| Crystal | Space group | System | Method | Remark | Ionization energy [eV] |
|---|---|---|---|---|---|
| NdZnAsO | P4/nmm | (102) surface | DFT-r2SCAN | 4f levels left out | 3.86 |
| (100)-oriented Cs3Nd(PO4)2 surface | P21/m | - | DFT-r2SCAN | 4f levels left out | 3.81 |
| (0001)-oriented Sr5Nb4O15 surface | P-3c1 | - | DFT-r2SCAN | - | 5.54 |
| (112)-oriented Mg2Zr5O12 surface | P-1 | - | r2SCAN+rVV10 | - | 6.96 |
| (110)-oriented NaO3 surface | Imm2 | - | DFT-r2SCAN | - | 5.83 |
| (102)-oriented BiCuOSe surface | P4/nmm | - | DFT-r2SCAN | - | 4.03 |
| (100)-oriented PbSc2Te4 surface | C2/m | - | r2SCAN+rVV10 | - | 4.30 |
| (110)-oriented Cd4OS3 surface | Pmn21 | - | DFT-r2SCAN | - | 6.54 |